First-principles data

| compound | case | theory | remark | result |
|---|---|---|---|---|
| SiMe3(NHSiMe3) adsorbed on Ru(0001), with a full layer of H in fcc hollows | molecular adsorbate, areal density 0.99 nm⁻² | r²SCAN+rVV10 | - | surface deformation energy 0.00 eV; E(adsorbate in adsorbed geometry) − E(relaxed free adsorbate) 0.05 eV; adsorbate-surface interaction energy relative to the deformed fragments -0.68 eV; nonlocal correlation contribution to the adsorption energy (dispersion) -0.58 eV |
| Cl2 adsorbed on bare β-Ga2O3(010) | coverage 0.73 per nm², intact | r²SCAN+rVV10 | the surface is metastable, as it has a lower form; at best metastable, as a reacted form is lower in r2SCAN+rVV10 | surface deformation energy 0.24 eV; E(adsorbate in adsorbed geometry) − E(relaxed free adsorbate) 0.10 eV; adsorbate-surface interaction energy relative to the deformed fragments -1.22 eV; nonlocal correlation contribution to the adsorption energy (dispersion) -0.21 eV; ΔZPE of adsorption 0.03 eV; highest harmonic wavenumber of the adsorbate 405 1/cm |
| AlCl3 adsorbed on zinc-blende ZnS(110), with one H2S for each top Zn, a third of them split into SH and H | molecular adsorbate, areal density 0.82 nm⁻² | r²SCAN+rVV10 | - | surface deformation energy 0.28 eV; E(adsorbate in adsorbed geometry) − E(relaxed free adsorbate) 0.52 eV; adsorbate-surface interaction energy relative to the deformed fragments -2.41 eV; nonlocal correlation contribution to the adsorption energy (dispersion) -0.30 eV; ΔZPE of adsorption 0.02 eV; highest harmonic wavenumber of the adsorbate 567 1/cm |
| Mo(NtBu)2(NMe2)2 adsorbed on amorphous Al2O3 with 7.2 OH per nm² | molecular adsorbate, areal density 0.45 nm⁻² | r²SCAN+rVV10 | one small patch, and a learned potential made the glass; the surface is metastable, as it has a lower form; at best metastable, as a reacted form is lower in r2SCAN+rVV10; a bond of the surface opens | surface deformation energy 1.16 eV; E(adsorbate in adsorbed geometry) − E(relaxed free adsorbate) 0.85 eV; adsorbate-surface interaction energy relative to the deformed fragments -3.75 eV; nonlocal correlation contribution to the adsorption energy (dispersion) -0.91 eV |